monoclinic zirconium triselenide (space group P2₁/m) by HSE06, on r2SCAN+rVV10's cells -> ΔE_g (HSE06) at 1% in-plane tensile strain 175 meV